{"compound": "amorphous SiO₂ with a methylated surface, used as a model of SiOCH, having 2.8 Si-CH₃ and 1.4 OH per square nanometer", "system": "H2 adsorbed on a full inhibitor layer of HCOOH (bound by HCOOH + OH* → CHO2* + H2O; 1.4 per nm²), lateral cell area: 1.45 nm²", "method": "transition-state theory on optB88-vdW//r²SCAN+rVV10", "remark": "r2SCAN+rVV10 missed its lab check on layers' densities and losses; one patch of a glass that a learned potential made; the slab may have a lower form", "molecular desorption activation energy from the local Arrhenius slope at 250 °C [eV]": 0.04, "common logarithm of k_des in s⁻¹ for the molecularly adsorbed species leaving intact at 150 °C": 11.6, "common logarithm of k_des in s⁻¹ for the molecularly adsorbed species leaving intact at 250 °C": 11.7, "common logarithm of k_des in s⁻¹ for the molecularly adsorbed species leaving intact at 350 °C": 11.8, "common logarithm of k_des in s⁻¹ for the molecularly adsorbed species leaving intact at 450 °C": 11.8}